With r2SCAN on HSE06 geometries, we obtain for Sc at the Hf position in monoclinic hafnium oxide (charge 0, spin 1/2, about C1 symmetry, nucleus: O with 2 Hf at 2.14 to 2.23 Å and 1 Sc at 2.19 Å, with the most spin) (remark: a lower, rearranged state exists; in a test radical the isotropic part was over 25% off the all-electron value) an isotropic ¹⁷O hyperfine constant A_iso of -79.7 MHz and an electron–nuclear dipolar coupling constant T for ¹⁷O (A∥ = A_iso + 2T) of -102 MHz.
Calculations on an F atom (in C2F3O2; bonded to C; accepting an H bond from O; one of 3 alike) of the adsorbed product of the step OH* + CF3COOH → O2CCF3* + H2O on hydroxylated α-Al₂O₃(0001) (15.3 bridging OH/nm²) (at a coverage of 0.73/nm²) with HSE06 ΔSCF on r2SCAN+rVV10 geometries (remark: not checked against measurements; the product may have lower forms) yield a ΔE_B(F 1s) relative to C-bonded F in CF₃COOH gas of -2.08 eV.
With CCSD(T)//ωB97X-D3(BJ), we obtain for gaseous Ga(SH)3 (name: tris(sulfanyl)gallium) (remark: not checked against measurements) an IP_vert of 9.96 eV, an AIE of 9.53 eV, an adiabatic EA of 1.03 eV and an anion vertical electron detachment energy (VEDE) of 2.16 eV.
Calculations on an O atom (bonded to 1 In, 1 Ga and 2 Zn; 3.81 Å from the defect) at interstitial H (charge -1; as a hydroxyl; nearest metals Zn at 2.5 Å, Ga at 2.5 Å, In at 2.6 Å, Zn at 2.6 Å and Zn at 2.9 Å) in amorphous In-Ga-Zn oxide (In:Ga:Zn = 1:3:6) with HSE06 on r2SCAN geometries (remark: such values missed their lab check; a learned potential made the glass; metals trap two of the electrons, and in HSE06 such forms are almost never as stable as charge +1; includes a lasting rearrangement of the glass) yield an oxygen-17 quadrupolar coupling C_Q of 3.26 MHz.
With r2SCAN-D4//ωB97X-D3(BJ), we obtain for the gas-phase dissociative ionization e⁻ + AsMe2(SMe) → AsMe2 + SMe⁺ + 2 e⁻ (remark: not checked against measurements) a thermochemical threshold E_th(0 K) of 11.59 eV.
With r2SCAN+rVV10, we obtain for a surface Al atom (bonded to 9 Al, and to O of the adsorbate; level with the adsorbate-free surface's top heavy atom; one of 3 alike) beside intact adsorbed OH on clean Al(111) surface (at a coverage of 0.91/nm²) a smallest bonded Al–Al distance of 2.74 Å, a maximum bond distance r_max(Al–Al) of 2.99 Å and a surface–adsorbate Al–O bond length of 2.03 Å.
With HSE06 on r2SCAN geometries, we obtain for an O atom (bonded to 2 In and 2 Ga; 2.79 Å from the defect) at an O vacancy (charge +2; the missing O was bonded to 1 In, 1 Ga and 1 Zn; nearest metals Ga at 2.3 Å, In at 2.5 Å, Zn at 2.7 Å, Ga at 2.7 Å and Ga at 3.2 Å) in amorphous InGaZnO4 (remark: such values missed their lab check; a learned potential made the glass) an oxygen-17 quadrupolar coupling C_Q of -3.46 MHz.
Calculations on the elementary step Al(CH₃)₂* + NiCl₂* → Al(CH₃)₂Cl* + NiCl* on Al/Ni-terminated NiAl(110) with harmonic transition-state theory on r2SCAN+rVV10//rev-vdW-DF2 (remark: the same calculation in rev-vdW-DF2 missed its lab check on barriers; the saddle is only one stage's, and another may be higher; DFT didn't follow the whole path) yield a log10 of the forward rate constant in s⁻¹ at 200 °C, per site at unit coverages of 8.1, a log10 of the forward rate constant in s⁻¹ at 300 °C, per site at unit coverages of 8.7, a log10 of the forward rate constant in s⁻¹ at 400 °C, per site at unit coverages of 9.2 and a lg(k_rev/s⁻¹) at 300 °C, site-normalised, unit coverages of 10.3.
Calculations on the reaction N-H* + Ru(EtCp)2 → N-Ru(EtCp)* + EtCpH (Ru(EtCp)2 = bis(ethylcyclopentadienyl)ruthenium) at a full inhibitor layer of 1,2,4-triazole (bound by triazole + NH2* → C2H2N3* + NH3; 3.4 per nm²) on amorphous Si₃N₄ with surface densities of 4.3 NH₂ and 4.3 NH per nm² (A = 1.16 nm² per cell) with optB88-vdW//r2SCAN+rVV10 (remark: not checked against measurements; its edge-sharing tetrahedra may be unusually reactive; one patch of a glass that a learned potential made; the slab has a lower form) yield a transition-state energy referenced to the reactants at infinite separation of 2.07 eV, an activation energy from the adsorbed state of 3.16 eV, a TS energy on the inhibited surface relative to that on the uninhibited surface, each at its best site of 0.77 eV, a ΔE_rxn (separated reactants → adsorbed products) of 0.83 eV and a reaction energy from the separated reactants to the separated products of 1.81 eV.
Calculations on the reaction BH3(g) → BH2* + H* (dissociative adsorption) at two bonded surface atoms (bare Si and bare Si) on H-terminated Si(110) except at the reaction site (A = 1.25 nm² per surface cell) with HSE06-D3(BJ)//r2SCAN+rVV10 (remark: not checked against measurements) yield an overall reaction energy, from the separated reactants to the product of -2.18 eV.
With LC-ωPBE-D3(BJ)/SMD//B3LYP-D4 with no outer waters, we obtain for the aqueous conversion of [Hf(C3H2O4)2(H2O)3] (distorted pentagonal bipyramidal, singlet, ligand bound by 4 carboxyl O) to [Hf(C3H2O4)(C3H3O4)(OH)(H2O)3] (pentagonal bipyramidal, singlet, ligand bound by 3 carboxyl O, protonated at carboxyl O) (balanced by liquid water; ligand, in any protonation state: malonate) (remark: not checked against measurements) a standard Gibbs free energy change at 25 °C of 15.2 kJ mol⁻¹.
With scalar-relativistic r2SCAN, we obtain for the Zn + Re system (two neutral atoms in free space) (state: lowest found, energy reference: free atoms) (remark: not checked against measurements) an energy relative to the separated atoms at R = 0.8 Å of 440.9 eV and an energy relative to the separated atoms at R = 0.9 Å of 264.0 eV.
With transition-state theory on ωB97M-V//r2SCAN+rVV10, we obtain for methoxo(methyl)bis(methylcyclopentadienyl)hafnium adsorbed on a full inhibitor layer of butylphosphonic acid (bound by BuPO3H2 + OH* → PC4H10O3* + H2O; 3.4 per nm²), less one molecule per cell, on amorphous SiO2 with 4.1 OH per nm² (1.45 nm² cell, gas at 10 Pa) (remark: not checked against measurements; a better pose may have been missed; one patch of a glass that a learned potential made; the slab has a lower form; with estimated vibrations) a log10 of the equilibrium fractional coverage by the intact molecule at 250 °C, ignoring reactions of -6.1.
With r2SCAN+rVV10, we obtain for CF₂ on C-type (bixbyite) Y₂O₃(111) after fluorination to 3.1 bridging F per square nanometre (0.52 intact molecules per nm²) (remark: at best metastable, as a reacted form is lower in r2SCAN+rVV10) a net charge of the adsorbed species by Bader partitioning of -0.24 e and a shift in the local vacuum level above the surface upon adsorption of 0.32 eV.
Calculations on the reaction O-[C4H12NSi]* + Ru(EtCp)2 → O-Ru(EtCp)* + [C4H12NSi]EtCp (Ru(EtCp)2 = bis(ethylcyclopentadienyl)ruthenium) at a full inhibitor layer of bis(dimethylamino)dimethylsilane (bound by SiMe2(NMe2)2 + H* → SiC4H12N* + C2H7N; 1.4 per nm²) on Cu₂O(100) surface bearing 5.6 bridging OH groups per nm², representing the native oxide of copper (at a gas pressure of 10 Pa, in a 1.43 nm² simulation cell) with transition-state theory on r2SCAN+rVV10 (remark: not checked against measurements; from a constrained structure, not a true saddle; with estimated vibrations) yield a log10(ν / s⁻¹) of the reaction out of the adsorbed state at 250 °C of 13.0 and a log10(k/s⁻¹) from the adsorbed state at 250 °C of -29.6.
With PBE0-D3(BJ)//ωB97X-D3(BJ), we obtain for gaseous V(NMe2) (name: (dimethylamido)vanadium) (remark: not checked against measurements) an IP_vert of 6.29 eV, an AIE of 6.18 eV, a vertical electron affinity of 0.39 eV, an adiabatic EA of 0.44 eV and an anion vertical electron detachment energy (VEDE) of 0.46 eV.